Q: What does r2SCAN+rVV10 give for the reaction HfCp(NMe2)3 → C11H22HfN3* + H* (by C-H scission, with the H going to the surface's N; HfCp(NMe2)3 = (cyclopentadienyl)tris(dimethylamido)hafnium) on bare TiN(100) (1.16 nm² cell) (remark: crowded by its periodic images)?
A: The Bader charge of the reacting Ti atom at the transition state is 1.87 e, the Bader charge of the reacting N atom at the transition state is -1.72 e, the Bader charge of the reacting C atom at the transition state is -0.07 e and the Bader charge of the reacting H atom at the transition state is 0.36 e.

Q: What does HSE06 give for a Ga atom (bonded to 4 O at 1.83 to 1.85 Å; 5.9 Å into the amorphous InGaZnO4 from the interface) in a stack of a-HfO₂ on a-InGaZnO₄ (remark: one small model of the interface)?
A: The intrinsic-atomic-orbital (IAO) charge of Ga (ground state) is 1.03 e.

Task: estimate the RPBE result for Cu 4-atom cluster on the bare (001) face of tetragonal W₂N (β-Mo₂N-type) (most favorable adsorption geometry found, cluster unreacted with the surface) (remark: the same calculation in r2SCAN+rVV10 missed its lab check; the surface is metastable, as it has a lower form).
Answer: binding energy per atom against isolated adatoms (positive if bound) 0.02 eV, energy to detach one atom as an isolated adatom 0.16 eV, energy per atom relative to the bulk metal 0.11 eV, binding energy per atom against free atoms (positive if bound) 2.92 eV and energy to split into adsorbed clusters of 2 and 2 atoms 1.24 eV

Q: What does rev-vdW-DF2 on r2SCAN+rVV10 geometries give for Ir single atom + V_S(top) + V_S(bottom), same column, in free-standing 1H-MoS₂ monolayer (remark: not checked against measurements; leaving the opening costs more)?
A: The barrier to pass through the sheet from where it lands is 1.83 eV.

Q: What does HISS give for V_O + N near the interface of a-SiO₂ on a-InGaZnO₄ (model 2) (z = 3.2 Å into amorphous InGaZnO₄, with z = 0 at interface 1) (remark: one site in one model; a nearby site is lower; a lower state of another sort isn't counted; a lower structure may be missing; not checked against measurements)?
A: The passivation reaction energy (negative if exothermic) exchanging atoms with N2 molecules (Fermi level at mid-gap of amorphous InGaZnO4) is 2.21 eV and the passivation reaction energy (negative if exothermic) from NH3, releasing 3/2 H2 (Fermi level at mid-gap of amorphous InGaZnO4) is 3.44 eV.

Task: estimate the r2SCAN result for 4H-SiC (space group P6₃mc) with 1.56% of the Si atoms replaced by B (7.6×10²⁰ cm⁻³) (periodic array of neutral dopants, site beside 4 C (hexagonal), at the undoped r2SCAN lattice, site symmetry 3m) (remark: not checked against measurements; another form is close in energy, and other methods may prefer it).
Answer: lattice strain along c if the cell were freed -0.123 %, lattice strain perpendicular to c if the cell were freed -0.175 %, linear lattice strain per dopant density -2.09 Å³ and calculated change in the band gap from the dopants' lattice strain alone -0.003 eV

Q: What does PBEsol give for the crystal surface cut parallel to the (1 1 1̄) plane of Si₂W (C11b structure, unreconstructed, vicinal to (110), third lowest-energy edge termination in PBEsol at midway chemical potentials, whose least coordinated atom is W with 5 neighbours, with 1 fewer Si atom per period than the crystal and its terraces would have) (remark: not checked against measurements)?
A: The surface energy (chemical potentials midway between the pure elements' limits) is 3.3 J/m².

Task: estimate the RPBE + Boltzmann transport result for D019 MoRh3 in P63/mmc (remark: the same calculation in r2SCAN missed its lab check).
Answer: phonon-limited resistivity at 673 K (along a) 48.4 μΩ cm, phonon-limited resistivity at 673 K (along c) 48.4 μΩ cm and phonon-limited resistivity at 673 K (averaged over directions) 48.4 μΩ cm

Task: estimate the PBEsol ΔSCF on r2SCAN+rVV10 geometries result for a surface Mo atom (bonded to H, O and 10 Mo; 1.2 Å below the adsorbate-free surface's top heavy atom) beside reacted MeSH (split into CH3S (on Mo) and H (on Mo)) on p(2×1)-O/Mo(110) (0.5 ML, threefold hollow) (adsorbate coverage of 0.89 per nm²) (remark: its lab check passed, but had no case like this; other products may be lower).
Answer: core-level Mo 3d5/2 binding energy (from the Fermi level, calibrated to one measured line) 228.01 eV and core-level Mo 3d5/2 binding-energy shift (relative to the substrate's own line) 0.12 eV

Q: What does r2SCAN give for the fluorite CoSi₂ Σ11 (113)[11̄0] symmetric tilt boundary with Ru replacing Si (solute coverage of 1.07 nm⁻²) (remark: not checked against measurements)?
A: The segregation energy from the same sort of site in bulk CoSi2 (negative if bound) (most stable site) is -1.00 eV.

Task: estimate the r2SCAN result for Hf₀.₅Zr₀.₅O₂:Te (Pca2₁, Te on 3.12% of cation sites) (no applied stress, one SQS realization with cell contents Zr₁₆Hf₁₅TeO₆₄) (remark: not checked against measurements).
Answer: lattice constant a 5.279 Å, lattice constant b 5.060 Å and lattice constant c 5.085 Å

Q: What does transition-state theory on ωB97M-V//r2SCAN+rVV10 give for aniline adsorbed on hydroxylated monoclinic HfO2(-111), with 2.3 terminal OH and 2.3 bridging OH per nm² (1.31 nm² cell) (remark: not checked against measurements)?
A: The Arrhenius activation energy of molecular desorption (250 °C) is 1.70 eV, the log10 of the rate constant of molecular desorption in s⁻¹ (150 °C) is -2.1, the log10 of the rate constant of molecular desorption in s⁻¹ (250 °C) is 1.7, the log10 of the rate constant of molecular desorption in s⁻¹ (350 °C) is 4.3 and the log10 of the rate constant of molecular desorption in s⁻¹ (450 °C) is 6.2.

Q: What does r2SCAN+rVV10 give for the band of the bend of NH bonded to three Ga (2 modes per cell) at the reacting site after the step H2O(g) → OH* + H* (at two bonded surface atoms (bare Ga and bare N)) on clean GaN(10-10) (1.3 nm² cell) (remark: not checked against measurements; the product may have lower forms)?
A: The infrared intensity (per cell, field normal to the surface) is 14 km/mol.

Q: What does DD-PBE0 give for N₂ as a molecular interstitial in an amorphous InGaZnO₄ model obtained by cooling at 270 K ps⁻¹ (site next to a void, relaxing at q = 0 to an N₂ molecule with one N–In bond of 2.62 Å and no metal bond on the other N, Fermi level at the CBM, referenced to gas-phase N₂) (remark: a learned potential made the glass; not checked against measurements; without dispersion; one site in one model)?
A: The formation energy (charge 0) is 0.63 eV.

Task: estimate the HSE06 ΔSCF on r2SCAN+rVV10 geometries result for an F atom (in F2Si; bonded to Si; one of 2 alike) of reacted SiF2 (turned into F2H2NSi (with NH2 from the slab, on Si)) on (0001) surface of β-Si₃N₄ with NH₂ and NH coverages of 6.0 and 6.0 nm⁻² (adsorbate coverage of 0.67 per nm²) (remark: its lab check passed, but had no case like this; other products may be lower).
Answer: core-level F 1s binding energy (from the vacuum level of the adsorbate-free surface, calibrated to one measured line) 690.13 eV

Q: What does r2SCAN+rVV10 give for B2H6 adsorbed on hydroxylated wurtzite ZnO(10-10), with 3.0 terminal OH, 3.0 bridging OH and 3.0 H2O per nm² (coverage 0.75 per nm², intact) (remark: at best metastable, as a reacted form is lower in r2SCAN+rVV10)?
A: The deformation energy of the surface is 0.01 eV, the deformation energy of the adsorbate is 0.00 eV, the interaction energy of the deformed adsorbate and surface is -0.36 eV and the nonlocal dispersion term of the adsorption energy is -0.20 eV.

Task: estimate the BEEF-vdW on rev-vdW-DF2 geometries result for an ordered monolayer of the thiol C6H6S (R-SH → RS* + H*, R = phenyl, H* on a surface anion) on Al₂O₃(0001) (α phase, clean surface) (remark: this kind of calculation missed its lab check).
Answer: packing density with the lowest energy per molecule (out of 2.56, 3.41 and 5.11) 2.56 molecules/nm²

Task: estimate the DD-RSH-CAM result for an Al dopant on a Zr site in polar orthorhombic O₂Zr.
Answer: distance from the Al atom to its nearest neighbour, O (charge +1) 1.82 Å, displacement of the Al atom from the lattice site (charge +1) 0.48 Å, distance from the Al atom to its nearest neighbour, O (charge -1) 1.89 Å and displacement of the Al atom from the lattice site (charge -1) 0.25 Å

Q: What does r2SCAN+rVV10//rev-vdW-DF2 give for the reaction CHCHCCHCHO* → CCHCCHCHO* + H* on Ru(0001) (remark: not checked against measurements)?
A: The reaction energy (each species adsorbed separately) is -0.29 eV.

Q: What does one-shot HSE06 on r2SCAN+rVV10 orbitals and geometries give for a substrate-free Hf₀.₅Zr₀.₅O₂ film 5 cation layers thick, cut parallel to the (111) plane of the monoclinic P21/c crystal (Hf and Zr ordered in alternating planes, 4 × (O → NH) per face per 49 Å² surface cell) (remark: not checked against measurements; sensitive to the arrangement of H; the k-mesh can miss a band edge)?
A: The electron affinity (from the bulk band edge, face with the higher vacuum level) is 0.95 eV and the electron affinity (from the bulk band edge, face with the lower vacuum level) is 0.92 eV.

Task: estimate the PBEsol result for the tetragonal polymorph of ZrO₂ (P42/nmc) with titanium replacing 12.5% of the host cations (lattice-matched to the polar phase's (001) plane under +2% biaxial strain, own minimum-energy orientation, cation disorder from a single Zr₂₈Ti₄O₆₄ SQS) (remark: not checked against measurements; the tetragonal cell is distorted, and is tetragonal only on average).
Answer: mean optical permittivity 5.58

Q: What does r2SCAN give for H diffusion along the Σ3 (111)[1-10] symmetric tilt grain boundary in fcc Rh (remark: this method missed its lab check)?
A: The energy of the substitutional H above the most stable state of H there is 1.21 eV and the energy of the interstitial H above the most stable state of H there is 0.00 eV.

Q: What does r2SCAN on r2SCAN+rVV10 geometries give for an As atom (in AsH; bonded to H, and to 2 Ni and 2 Al of the surface) of reacted AsH3 (split into AsH (on Al and Ni) and 2 × H (on Ni)) on bare NiAl(110) (coverage 1.08 per nm²) (remark: other products may be lower)?
A: The Bader charge of As (ground state) is -0.74 e, the Bader charge of As (with the core hole, counting its charge) is -0.78 e and the adsorbate's gain of Bader electrons with the core hole (which overstates the charge transfer) is 0.89.

Q: What does ωB97M-V//ωB97X-D3(BJ) give for the gas-phase dissociation C3H8⁺ → iPr⁺ + H (parent molecule: propane) (remark: not checked against measurements)?
A: The dissociation energy at 0 K is 0.69 eV.

Q: What does r2SCAN+rVV10 with HSE06 band edges give for a S dopant on a N site in hexagonal BN (under the most favourable growth conditions for the dopant, Δμ_S = -0.73 eV and Δμ_N = -2.56 eV relative to the elemental phases) (remark: not converged with the cell's size; not checked against measurements)?
A: The formation energy with Fermi level at valence band top (charge +1) is 0.20 eV, the formation energy with Fermi level at valence band top (charge 0) is 4.10 eV, the formation energy with Fermi level at valence band top (charge -1) is 8.50 eV and the formation energy with Fermi level in mid gap is 2.96 eV.

Task: estimate the HSE06 result for P42/nmc tetragonal HfO₂ containing 3.12% lutetium and 3.12% tantalum on the metal sites (no applied stress, one SQS realization with cell contents Hf₃₀LuTaO₆₄) (remark: not checked against measurements; the tetragonal cell is distorted, and is tetragonal only on average).
Answer: shortest edge of the pseudocubic cell 5.071 Å, middle edge of the pseudocubic cell 5.091 Å and longest edge of the pseudocubic cell 5.193 Å

Task: estimate the r2SCAN on r2SCAN+rVV10 geometries result for the reaction Si-O + HF → Si-F + H-O of one molecule with one Si-O bond in low-k organosilicate glass (SiCOH) with a 2:3 CH3:Si ratio (Si₂₇C₁₈O₄₅H₅₄ supercell) (single typical site: bond length 1.63 Å, Si under attack with 3 O and 1 C neighbors, departing O with 2 Si neighbors and a bond angle of 145°) (remark: barely checked against measurements; the glass is a bond-switching model; probably about 0.2 eV too low, to judge by coupled cluster on molecules).
Answer: transition-state energy (relative to the free gas and the empty glass) 1.04 eV and activation barrier (from the molecule's lowest state beside the bond) 1.33 eV

Q: What does rev-vdW-DF2 give for Ni on Mo's site in free-standing monolayer 2H-MoS2 (remark: not checked against measurements)?
A: The formation energy when neutral (from fcc Ni and bcc Mo) is 4.57 eV.

Q: What does ωB97M-V//ωB97X-D3(BJ) give for the reaction Al(SiH₃)Cl₂(g) + e⁻ → AlCl₂⁻(g) + SiH₃⁺(g) + e⁻ (remark: not checked against measurements)?
A: The thermochemical threshold energy at 0 K is 8.61 eV.

Task: estimate the r2SCAN+rVV10 result for (cyclopentadienyl)tris(dimethylamido)hafnium adsorbed on a full inhibitor layer of 1,3-dimethylimidazol-2-ylidene (bound by IMe + H* → C5H9N2*; 0.7 per nm²) on amorphous SiO2 with 4.1 OH per nm² (1.45 nm² cell) (remark: one patch of a glass that a learned potential made; the slab has a lower form).
Answer: shortest distance from the molecule's Hf to the surface's O 2.39 Å, height of the precursor's Hf above the undisturbed layer's top heavy atom 1.0 Å and net Bader charge of the adsorbed molecule -0.02 e

Task: estimate the HSE06 ΔSCF result for a C atom (bonded to 1 O at 1.48 Å and 3 Si at 1.89 to 1.91 Å; 0.8 Å into the 4H-SiC from the interface at the C face (000-1) of 4H-SiC) in a stack of model 3 of the polar SiO₂/4H-SiC interfaces (remark: atoms' shifts narrowly missed their lab check; one small model of the interface).
Answer: core-level C 1s binding-energy shift (relative to the mean line inside the 4H-SiC) 1.68 eV

Q: What does LDA give for monoclinic (P21/c) ZrO2 with Ti on 25% of the cation sites (stress-free, one quasi-random Zr24Ti8O64 cell) (remark: not checked against measurements)?
A: The shortest edge of the pseudocubic cell is 5.000 Å, the middle edge of the pseudocubic cell is 5.102 Å and the longest edge of the pseudocubic cell is 5.189 Å.